AgBSe2 (I-42d) / r2SCAN+rVV10 / formation energy per atom -0.13 eV atom⁻¹
Ni4Be3Si (R-3m) / r²SCAN / formation energy per atom -0.48 eV atom⁻¹
GaSnSr (No. 194) / r²SCAN / formation energy per atom -0.64 eV atom⁻¹
SrAg2In5 (Immm) / r²SCAN / formation energy per atom -0.27 eV atom⁻¹
AuPd2 (No. 71) / r²SCAN / formation energy per atom -0.06 eV atom⁻¹
CrN2Zn (No. 33) / r²SCAN / formation energy per atom -0.41 eV atom⁻¹
Co3SiU2 (No. 194) / r²SCAN / formation energy per atom -0.39 eV atom⁻¹
La3TlO (Pm-3m) / r²SCAN / formation energy per atom -1.54 eV atom⁻¹